- gas-phase abstraction Rh(cod)Cp + OH → Rh(cyclo[CH2CH2CHCHCH2CHCHCH])Cp + H2O, cod: 1,5-cyclooctadiene: transition-state theory with Eckart tunneling on ωB97M-V//ωB97X-D3(BJ) (remark: not checked against measurements) log10 of the reaction probability per collision (100 °C, high-pressure limit) -4.5, log10 of the reaction probability per collision (200 °C, high-pressure limit) -4.4, log10 of the reaction probability per collision (300 °C, high-pressure limit) -4.3, log10 of the reaction probability per collision (400 °C, high-pressure limit) -4.2
- amorphous indium gallium zinc oxide with an atomic ratio of In:Ga:Zn = 2:3:1, Ga atom (neighbours O at 1.81, 1.81 and 1.84 Å; nearest metal In at 3.01 Å; 1.91 Å from the defect) with the most spin in its sphere at an O vacancy (charge +1; the missing O was bonded to 2 In and 2 Ga; nearest metals Ga at 1.9 Å, In at 2.0 Å, In at 2.6 Å, Ga at 2.7 Å and Zn at 3.0 Å): r²SCAN (remark: a learned potential made the glass; this form is never the stable one in HSE06) net s spin on the atom (in its PAW sphere) 0.060 electrons, net p spin on the atom (in its PAW sphere) 0.086 electrons, net d spin on the atom (in its PAW sphere) 0.013 electrons
- tetragonal (P42/nmc) Hf$_{0.5}$Zr$_{0.5}$O$_{2}$ doped with 6.25 at.% Sn (cation basis), ε$_{xx}$ = ε$_{yy}$ = -2% referred to the polar phase's (001) plane, this phase's own lowest-energy orientation, one SQS realization, Hf$_{15}$Zr$_{15}$Sn$_{2}$O$_{64}$: r²SCAN (remark: not checked against measurements; the tetragonal cell is distorted, and is tetragonal only on average) mean optical permittivity 4.81
- O vacancy in low-density a-InGaZnO$_{4}$ (density 5.24 g/cm³), 168-atom model no. 4: r²SCAN (remark: a learned potential made the glass; not checked against measurements) mean energy over all O sites, relative to the most stable form found (charge +2, each only locally relaxed) 2.00 eV, standard deviation of the energy over all O sites (charge +2, each only locally relaxed) 0.94 eV
- N2 Ta1 Ti1 (space group I4$_{1}$/amd), nickel diffusion via vacancies, alloy with ordered site occupancy, diffusing atom at a N lattice site, forming a pair with a missing N atom: PBEsol on r2SCAN geometries (remark: not checked against measurements) solute-vacancy binding energy (positive if they attract) 0.59 eV
- a-TiO$_{2}$ (4.1 OH/nm²), reaction O-H* + MoCl5 → O-MoCl4* + HCl at a full inhibitor layer of bis(dimethylamino)dimethylsilane (bound by SiMe2(NMe2)2 + H* → SiC4H12N* + C2H7N; 2.0 per nm²), A = 1.46 nm² per cell: optB88-vdW//r2SCAN+rVV10 (remark: not checked against measurements; one patch of a glass that a learned potential made; the adsorbed precursor is ionized, so this holds only at about one per cell) activation barrier (from the adsorbed state) 0.69 eV
- reaction Ru(CH3NC(CH3)NCH2)(Me-amd)(CO)2* → Ru(Me-amd)(CO)2* + CH3NC(CH3)NCH2* on Ru(0001), Me-amd: N,N'-dimethylacetamidinate: optB88-vdW//rev-vdW-DF2 (remark: this method puts whole depositions too far uphill) reaction energy (each species adsorbed separately) -0.51 eV
- chlorine adatom on germanium (110) whose top-layer atoms each carry one hydrogen atom, 0.74 adsorbates per nm²: RPBE-D3//r2SCAN+rVV10 (remark: not checked against measurements; a bond of the surface opens) adsorption energy (negative if bound) -1.72 eV, adsorption energy (against half a free Cl2 molecule) -0.42 eV
- clean Cu(111) surface versus an a-HfO$_{2}$ surface with 6.7 OH groups per nm², initial uptake of pentakis(dimethylamido)tantalum with no inhibitor, at 10 Pa precursor: transition-state theory on optB88-vdW//r2SCAN+rVV10 (no better than guessing on published processes) (remark: r2SCAN+rVV10 missed its lab check on sticking probabilities; first steps on ideal surfaces, not a film's selectivity; one patch of a glass that a learned potential made; this approach missed its lab check on selectivity; uptake on Cu(111) may be too high; uptake on HfO2 may be too high) log10 of the uptake rate on Cu(111) over that on HfO2 (150 °C) 0.0, log10 of the uptake rate on Cu(111) over that on HfO2 (250 °C) -0.1, log10 of the uptake rate on Cu(111) over that on HfO2 (350 °C) -0.5
- SiCl$_{3}$CH$_{3}$ adsorbed on the (10$\bar{1}$2) facet of TaSi$_{2}$ with Si as the terminating layer: optB88-vdW//rev-vdW-DF2 (remark: the same calculation in rev-vdW-DF2 missed its lab check on binding energies) harmonic free energy of adsorption at 10 Pa (200 °C) 0.67 eV, harmonic free energy of adsorption at 10 Pa (300 °C) 0.91 eV, harmonic free energy of adsorption at 10 Pa (400 °C) 1.14 eV
- zircon-type HfSiO$_{4}$, indium incorporated on the hafnium sublattice: DD-RSH-CAM (remark: a lower state may be missing; a charge may not be stable; this method missed its lab check on levels) zero phonon line (electron capture at charge 0) 7.22 eV, relaxation energy (electron capture at charge 0) 1.57 eV, mean phonon energy (electron capture at charge 0) 73 meV, lower bound on the Huang Rhys factor (electron capture at charge 0) 21.4, classical barrier to nonradiative capture (electron capture at charge 0) 5.09 eV, emission peak if radiative (electron capture at charge 0) 5.65 eV
- aqueous half-reaction [VO(OH)(H2O)4]²⁺ + H⁺ + e⁻ ⇌ [VO(H2O)5]²⁺: PBE0-D3(BJ)/SMD//B3LYP-D4 with no outer waters (remark: the same calculation in ωB97M-V/SMD missed its lab check; the method's mean absolute error on like measurements is 0.38 V) standard reduction potential vs SHE 1.67 V
- monoclinic HfO$_{2}$ (space group P2$_{1}$/c), interstitial ruthenium atom, spin state with total moment 1 μB for defect charge +3 and 2 μB for defect charge +2: HSE06 + one-dimensional multiphonon theory (remark: a lower electronic state was found; the spin is unsure; from an extrapolated curve; other routes probably dominate; such values missed their lab check badly, and real capture can be far faster) direct multiphonon capture cross-section at 300 K (electron capture at charge +3) 2.8e-22 cm², direct multiphonon capture cross-section at 150 K (electron capture at charge +3) 5.4e-23 cm², direct multiphonon capture cross-section at 450 K (electron capture at charge +3) 1.4e-21 cm², direct multiphonon capture coefficient at 300 K (electron capture at charge +3) 2.6e-15 cm³/s, activation energy of the capture cross-section near 300 K (electron capture at charge +3) 0.09 eV
- Hf1 O4 Zr1 (space group Pc), germanium incorporated on the hafnium sublattice, polar orthorhombic phase, Hf and Zr in alternate (001) planes, charge +1, spin 1/2, about C1 symmetry, nucleus: Hf with 7 O at 2.09 to 2.25 Å, 3.7 Å from the atom with the most spin: DD-PBE0 on HSE06 geometries net spin on the atom (in its Voronoi cell) -0.002 electrons
- 4H-SiC (space group P6$_{3}$mc), copper incorporated on the carbon sublattice, 4H phase, Cu displaced from the quasi-cubic C site on relaxation, +3 charge state, 1×10²⁰ defects per cm³, without phonon-electron scattering, isotropic average: r2SCAN + T-matrix and Boltzmann transport (remark: this method missed its lab check on dopants that give free carriers; the defect's scattering is probably a little low; may not be converged in the phonon mesh) lattice thermal conductivity at 300 K (with only the defect's force-constant change) 184 W/(m K)
- Pca21-phase HfO$_{2}$ doped with 3.12% Gd and 3.12% Sc (cation-site basis) and containing 1.56% compensating O vacancies (O-site basis), fully relaxed Hf$_{30}$GdScO$_{63}$ supercell, one special quasi-random structure: HSE06 (remark: not checked against measurements) lattice constant a 5.251 Å, lattice constant b 5.048 Å, lattice constant c 5.086 Å